{"formula": "bare Al(111)", "case": "reaction Ta(NMe2)5 → Ta(NMe2)4* + NMe2* (dissociative adsorption), 1.10 nm² cell", "xc": "RPBE//r2SCAN+rVV10", "remark": "r2SCAN+rVV10 missed its lab check on barriers; a lower path may exist; a structure isn't fully relaxed; the saddle may be that of another motion", "reverse barrier [eV]": 0.51}
{"formula": "otherwise Cl-passivated Ge(001)-2×1 surface", "case": "reaction Ga(CH3)3(g) → Ga(CH3)2* + CH3* (dissociative adsorption) at the two atoms of one dimer (bare Ge and bare Ge), 2.56 nm² slab cell", "xc": "r2SCAN+rVV10", "remark": "this method missed its lab check on barriers; no saddle was found", "activation barrier (from the start of the path) [eV]": 0.00}
{"formula": "β-Si3N4(0001) with 6.0 NH2 and 6.0 NH per nm² after 4.0 NH2 per nm² were exchanged for F", "case": "one impact of a neutral 50 eV Ar atom, normal incidence, impact line 1.43 Å from a F atom 0.2 Å below the top and 1.64 Å from a H atom 0.8 Å below the top, slab at 0 K", "xc": "r2SCAN molecular dynamics", "remark": "one trajectory, not a mean", "greatest depth of the Ar (below the host's highest atom, negative above it) [Å]": 2.83, "closest approach of the projectile to any F atom [Å]": 1.72, "closest approach of the projectile to any H atom [Å]": 1.77, "closest approach of the projectile to any N atom [Å]": 1.57, "closest approach of the projectile to any Si atom [Å]": 1.59, "greatest recoil energy of any of the slab's Si atoms [eV]": 6.83}
{"formula": "wurtzite AlN", "case": "Y–Zn complex (YAl–ZnAl), ground-state configuration in each charge state", "xc": "r²SCAN", "remark": "not checked against measurements", "relaxation volume (charge 0) [Å³]": 15.3, "slope of the formation energy with tensile biaxial strain in the (001) plane (charge 0) [meV/%]": -397, "slope of the formation energy with tensile strain under uniaxial stress along [100] (charge 0, minimum over orientations) [meV/%]": -143, "slope of the formation energy with tensile strain under uniaxial stress along [100] (charge 0, maximum over orientations) [meV/%]": -139}
{"formula": "hexagonal Ta5N6", "sg": "P63/mcm, No. 193", "case": "interstitial H (H(i)) diffusion, top of the minimum-energy path for diffusion along [001], 1 N in the first coordination shell of H", "xc": "r²SCAN", "remark": "the real crystal is probably full of vacancies, unlike this ideal one", "Bader charge of H [e]": -0.06, "Bader volume of H [Å³]": 3.1}
{"formula": "amorphous ternary oxide containing indium and zinc in a mole ratio of 2 to 1", "case": "O atom (bonded to 2 In and 2 Zn; 2.80 Å from the defect) at interstitial H (charge -1; as H on metal; nearest metals In at 1.8 Å, In at 2.0 Å, Zn at 2.9 Å, Zn at 3.1 Å and In at 3.4 Å)", "xc": "r²SCAN", "remark": "not checked against measurements; a learned potential made the glass; usually not the lowest form at this charge; without the cell's charged background, about 0.2 eV higher per unit of positive charge; with the core hole its sign may differ", "initial-state O 1s binding-energy shift (relative to its element's mean in the defect-free film) [eV]": -0.03, "initial-state O 1s binding-energy shift (relative to the same atom without the defect) [eV]": -0.03}
{"formula": "bare In0.5Ga0.5As(110)", "case": "F atom (bonded to Ga of the surface) of reacted XeF2 (split into Xe (with no bond to the surface), F (on Ga) and F (on As)), coverage 0.69 per nm²", "xc": "PBEsol ΔSCF on r2SCAN+rVV10 geometries", "remark": "not checked against measurements; the alloy is an ordered stand-in; other products may be lower", "core-level F 1s binding-energy shift (relative to F bonded to Xe in gaseous XeF2) [eV]": -3.38}
{"formula": "H-transfer step from adsorbed CH3 to the Ir(100) surface, CH3* → CH2* + H*", "xc": "RPBE//rev-vdW-DF2", "remark": "not checked against measurements", "reaction energy (each species adsorbed separately) [eV]": -0.36}
{"formula": "Cl-terminated α-cristobalite SiO2(101) (4.9 Cl nm⁻²)", "case": "etch step (*O)2SiCl2 + HCl(g) + H2O(g) → (*O)SiCl3 + *OH + H2O(g) (HCl breaking the Si-O back bond, with H2O as the proton's relay; once the site has reacted with 1 HCl), periodic slab with a lateral area of 1.63 nm²", "xc": "HSE06-D3(BJ)//r2SCAN+rVV10 with a ωB97M-V cluster correction", "remark": "r2SCAN+rVV10 missed its lab check on barriers", "activation barrier (from the adsorbed state) [eV]": 1.70, "transition-state energy (relative to the separated reactants) [eV]": 1.16, "reverse barrier (from the adsorbed products) [eV]": 0.83, "overall barrier (largest rise from any state to a later one, desorption included) [eV]": 1.70}
{"formula": "amorphous ternary oxide containing indium and zinc in a mole ratio of 1 to 5", "case": "O atom (bonded to 1 In and 3 Zn; 2.92 Å from the defect) at an O vacancy holding one H (charge +1; as H on metal; the missing O was bonded to 4 Zn; nearest metals Zn at 1.9 Å, Zn at 2.0 Å, Zn at 2.1 Å, Zn at 2.1 Å and Zn at 3.5 Å)", "xc": "r²SCAN", "remark": "not checked against measurements; a learned potential made the glass; without the cell's charged background, about 0.2 eV higher per unit of positive charge; with the core hole its sign may differ", "initial-state O 1s binding-energy shift (relative to its element's mean in the defect-free film) [eV]": -0.44, "initial-state O 1s binding-energy shift (relative to the same atom without the defect) [eV]": -0.02}
{"formula": "tetragonal WSi2", "sg": "I4/mmm, No. 139", "case": "substitutional Pd on the W site (PdW), chemical potentials bounded by the elemental phases or spontaneous vacancy formation, competing compounds not considered", "xc": "optB86b-vdW on r2SCAN geometries", "remark": "not checked against measurements; may not be converged with the cell's size", "solution energy (W-rich, Pd from bulk Pd) [eV]": 1.75, "solution energy (Si-rich, Pd from bulk Pd) [eV]": 0.83}
{"formula": "gas-phase dissociation GaMe(OSiMe3) → GaMe + OSiMe3", "xc": "CCSD(T)//ωB97X-D3(BJ)", "remark": "not checked against measurements", "bond dissociation energy at 0 K [eV]": 3.18}
{"formula": "Mo3Si", "sg": "Pm-3n", "case": "dissolved V, rich limits set by the pure elements or spontaneous vacancies, ignoring other compounds", "xc": "r²SCAN", "remark": "not checked against measurements", "equilibrium activation energy of diffusion as an interstitial, from its most stable site (Mo-rich) [eV]": 7.57, "equilibrium activation energy of diffusion as an interstitial, from its most stable site (Si-rich) [eV]": 8.01}
{"formula": "non-crystalline In–Ga–Zn oxide with [In]:[Ga]:[Zn] = 2:1:1", "case": "O atom (of a hydroxyl; neighbours Ga at 1.87 Å (which has 4 O), In at 2.17 Å (6 O); H at 0.983 Å; 0.98 Å from the defect) at interstitial H (charge +1; as a hydroxyl; nearest metals Ga at 2.3 Å, In at 2.6 Å, In at 2.8 Å, Ga at 3.1 Å and In at 3.2 Å), broadening width 1 eV, energies corrected to reproduce the experimental peak in ZnO", "xc": "LAK with a full core hole on r2SCAN geometries", "remark": "not checked against measurements; a learned potential made the glass; includes a lasting rearrangement of the glass", "peak cross-section of the O K-edge absorption (1st of 2 peaks) [Mb]": 1.46, "peak cross-section of the O K-edge absorption (2nd of 2 peaks) [Mb]": 1.03}
{"formula": "non-crystalline In–Ga–Zn oxide with [In]:[Ga]:[Zn] = 3:1:2", "case": "Ga atom (bonded to 4 O; 3.42 Å from the defect) at interstitial H (charge -1; as H on metal; nearest metals Zn at 1.7 Å, In at 1.8 Å, In at 2.8 Å, In at 2.8 Å and Ga at 3.4 Å)", "xc": "r²SCAN", "remark": "such values missed their lab check; a learned potential made the glass; usually not the lowest form at this charge", "quadrupole coupling C_Q of ⁷¹Ga [MHz]": 19.4, "field-gradient asymmetry η": 0.64}
{"formula": "reaction Ni(iPr-dad)2* → Ni(CH3CH(CH3)NCHCHNC(CH3)CH3)(iPr-dad)* + H* on Al/Ni-terminated NiAl(110) precovered with 4.9 C2H5 per nm²", "case": "1.64 nm² cell, iPr-dad: 1,4-diisopropyl-1,4-diazabutadiene", "xc": "optB88-vdW//rev-vdW-DF2", "remark": "the same calculation in rev-vdW-DF2 missed its lab check on clean surfaces' barriers; the barrier may be too high, as the path starts above the reactants' lowest state", "activation barrier from the adsorbed reactant [eV]": 1.57, "energy of the transition state relative to the gas-phase reactant [eV]": 0.41, "energy of the transition state less that on the clean surface, both relative to the gas [eV]": 1.16}
{"formula": "H-covered InN(0001)-2×2 with N adatoms", "case": "reaction GaH(g) → GaH* (adsorption of a growth species), 1.30 nm² cell", "xc": "HSE06-D3(BJ)//r2SCAN+rVV10", "remark": "not checked against measurements; a bond of the slab itself opens", "adsorption energy (negative if bound) [eV]": -2.75}
{"formula": "bulk solid LaCl3", "sg": "P63/m", "case": "etch reaction LaCl3(s) + 3 CH3SH(g) → La(SCH3)3(g) + 3 HCl(g)", "xc": "rev-vdW-DF2//r2SCAN+rVV10", "remark": "only r2SCAN+rVV10 has a lab check's verdict", "overall reaction energy per atom removed [eV]": 5.66}
{"formula": "dimerized Si0.5Ge0.5(100)-(2×1) with all dimer atoms singly capped by fluorine", "case": "etch step F2(g) → F (on a further Si) + F (on the site's neighbour Ge and a further Ge), with the surface's Ge-Ge parted (the first reaction of F2 near the Si-Ge back bond of (*Ge)2(*GeF)SiF), at a site with one Si that starts bonded to F at 1.59, Ge at 2.38, Ge at 2.39 and Ge at 2.46 Å, 1.22 nm² cell", "xc": "r2SCAN+rVV10", "remark": "one random arrangement of the alloy; so low a frequency is only rough", "lower bound on the transition state's imaginary frequency [cm-1]": 136}
{"formula": "non-crystalline In–Ga–Zn oxide with [In]:[Ga]:[Zn] = 4:2:3", "case": "In atom (neighbours O at 2.11, 2.13, 2.19 and 2.23 Å; nearest metal Ga at 3.12 Å; 2.22 Å from the defect) with the most spin in its sphere at an O vacancy with one H 3.1 Å away (charge 0; as H on metal; the missing O was bonded to 1 In, 1 Ga and 2 Zn; the metals nearest to the vacant site are Zn at 1.9 Å, In at 2.2 Å, In at 2.4 Å, Ga at 2.7 Å and Ga at 3.4 Å)", "xc": "HSE06 on r2SCAN geometries", "remark": "a learned potential made the glass; it may ionize in a larger cell; this form is never the stable one in HSE06", "net s spin on the atom (in its PAW sphere) [electrons]": 0.123, "net p spin on the atom (in its PAW sphere) [electrons]": 0.060, "net d spin on the atom (in its PAW sphere) [electrons]": 0.008}
{"formula": "hexagonal Ti2AlN", "sg": "P63/mmc, No. 194", "case": "vacancy-assisted Mn migration, replacing aluminum, with an aluminum-site vacancy as its partner", "xc": "r²SCAN", "remark": "not checked against measurements", "solute-vacancy binding energy (positive if they attract) [eV]": -0.02}
{"formula": "diffusion of the interstitial H in bulk C11b MoSi2", "xc": "RPBE", "remark": "not checked against measurements", "migration barrier [eV]": 0.36}
{"formula": "In atom inserted into amorphous CaMgSi2O6", "case": "mean of per-cell minimum-energy sites", "xc": "r2SCAN+rVV10 on r2SCAN geometries", "remark": "not checked against measurements; a learned potential made the glass", "transition level above valence band (+3/+1) [eV]": 2.05, "transition level above valence band (+1/0) [eV]": 4.11}
{"formula": "4H-SiC", "case": "B–Sc complex (BSi–ScSi), 4H polytype, charge -1, Cs symmetry, local vibrational mode: the 2nd highest of 4, mostly of atoms other than the defect's B, in a phonon gap", "xc": "HSE06 at r2SCAN's lattice", "remark": "its lab check passed, but had no case like this", "harmonic wavenumber [cm-1]": 707}
{"formula": "reaction H2* + Cl* → HCl* + H* on Al/Cu-terminated θ-CuAl2(101)", "xc": "harmonic transition-state theory on RPBE//rev-vdW-DF2", "log10 of the forward rate constant in s⁻¹ (200 °C, per site at unit coverages)": -3.6, "log10 of the forward rate constant in s⁻¹ (300 °C, per site at unit coverages)": -1.3, "log10 of the forward rate constant in s⁻¹ (400 °C, per site at unit coverages)": 0.2, "log10 of the backward rate constant in s⁻¹ (300 °C, per site at unit coverages)": 10.1}
{"formula": "amorphous Ga-Zn oxide (Ga:Zn = 1:5)", "case": "defect-free", "xc": "r2SCAN with semicore states", "remark": "such values missed their lab check; a learned potential made the glass", "mean size of the quadrupole coupling C_Q of ¹⁷O (mean over 7 quenched samples) [MHz]": 3.01, "mean size of the quadrupole coupling C_Q of ¹⁷O (lowest of 7 quenched samples) [MHz]": 2.86, "mean size of the quadrupole coupling C_Q of ¹⁷O (highest of 7 quenched samples) [MHz]": 3.09, "scatter (1σ) of the mean size of the quadrupole coupling C_Q of ¹⁷O (over 7 quenched samples) [MHz]": 0.08, "mean size of the quadrupole coupling C_Q of ⁶⁷Zn (mean over 7 quenched samples) [MHz]": 23.0, "mean size of the quadrupole coupling C_Q of ⁶⁷Zn (lowest of 7 quenched samples) [MHz]": 21.9}
{"formula": "GaSb", "sg": "F-43m", "case": "in biaxial tension in (111), equal strains in the plane, free along its normal", "xc": "GGA-PBEsol", "mean in-plane true stress (at 24% biaxial strain) [GPa]": 8.99, "mean in-plane true stress (at 26% biaxial strain) [GPa]": 8.71}
{"formula": "hexagonal Co", "sg": "P63/mmc, No. 194", "case": "under (0001)[2-1-10] shear, all other stress components relaxed", "xc": "GGA-PBEsol", "lowest phonon frequency (over a small supercell's wavevectors without the translations, negative if imaginary, at 10.5% shear strain) [THz]": 1.89}
{"formula": "cubic ZnTe", "sg": "F-43m, No. 216", "case": "substitutional Bi on the Zn site (BiZn), ground-state configuration in each charge state", "xc": "r²SCAN", "remark": "not checked against measurements", "lowest principal value of the elastic dipole (positive if it expands the crystal) (charge -1, Fermi level at the valence band top) [eV]": 8.7, "middle principal value of the elastic dipole (positive if it expands the crystal) (charge -1, Fermi level at the valence band top) [eV]": 9.3, "highest principal value of the elastic dipole (positive if it expands the crystal) (charge -1, Fermi level at the valence band top) [eV]": 10.5}
{"formula": "surface reaction HI_ad → H_ad + I_ad on Ru(0001) in the presence of 11.8 preadsorbed O per nm²", "case": "simulation cell of 1.02 nm² in the surface plane", "xc": "harmonic transition-state theory on rev-vdW-DF2", "remark": "this method missed its lab check on clean surfaces' barriers; the saddle is mainly another motion than the bond's breaking", "log10 of the forward rate constant in s⁻¹ (200 °C)": 11.2, "log10 of the forward rate constant in s⁻¹ (300 °C)": 11.5, "log10 of the forward rate constant in s⁻¹ (400 °C)": 11.8, "log10 of the backward rate constant in s⁻¹ (300 °C, per site at unit coverages)": 5.5}
{"formula": "fluorinated monoclinic HfO2(-111), with 18.3 F per nm²", "case": "one impact of a neutral 75 eV Ar atom, incident along the normal, aimed at a point 0.1 Å from the middle of the widest gap between the top atoms, on a line that passes 1.73 Å from F 1.0 Å above the top and 1.85 Å from F 0.3 Å above the top, slab at 0 K", "xc": "RPBE on r2SCAN geometries", "remark": "not checked against measurements; an atom too slow to escape was removed all the same; one trajectory, not a mean", "lasting energy change (of the relaxed slab and whatever left it, at rest, over the untouched slab and the free projectile) [eV]": 8.09}
{"formula": "zinc-blende GaP", "sg": "F-43m, No. 216", "case": "interstitial S (S(i)) diffusion, path: the lowest for long-range travel, charge 0", "xc": "r²SCAN", "remark": "not checked against measurements", "migration barrier at a hydrostatic volume change of -1.5% [eV]": 0.871, "migration barrier at a hydrostatic volume change of +1.5% [eV]": 0.830, "migration barrier at -2% biaxial strain in the (001) plane in the most favourable orientation [eV]": 0.829, "migration barrier at +2% biaxial strain in the (001) plane in the most favourable orientation [eV]": 0.789, "migration barrier at -1% strain under uniaxial stress along [110] in the most favourable orientation [eV]": 0.850, "migration barrier at +1% strain under uniaxial stress along [110] in the most favourable orientation [eV]": 0.883}